We ran r²SCAN-L on monoclinic ordered AgSe0.25S0.75 (Pm, #6) and found that its electronic density of states near the Fermi level (within about 0.4 eV) is 0.403 states/eV per atom. When rhombohedral NbSi3CGe3 (R3m, #160) is calculated with PET-OMat-S (machine-learned potential), the elastic constant C44 is 20.98 GPa, the νH is 0.344, the polycrystalline longitudinal sound velocity is 5.506 km s⁻¹, the transverse sound velocity vt of the polycrystalline aggregate is 2.688 km s⁻¹ and the Debye temperature derived from elastic moduli is 334.3 K. When hexagonal RuRh (P-6m2, #187) is calculated with DFT-LDA, the mean atomic volume is 13.2 Å^3/atom. When K5ClI4 (Immm) is calculated with r²SCAN, the ΔEf is -1.89 eV/atom. We ran optB88-vdW on hexagonal SrPdSb (P63/mmc, #194) (remark: without LO-TO splitting) and found that its highest optical phonon frequency at Γ is 189 cm-1. When trigonal ZrPd2P2 (P-3m1, #164) is calculated with HSEsol, the electronic density of states near the Fermi level (within about 0.2 eV) is 0.508 states/eV per atom. We ran SG4 on rhombohedral KGeAs (R3m, #160) (remark: without LO-TO splitting) and found that its highest optical phonon frequency at Γ is 264 cm-1. When rhombohedral ordered InP0.4As0.2Sb0.4 (R3m, #160) is calculated with MACE-MPA-0 (machine-learned potential), the bulk modulus K is 50 GPa.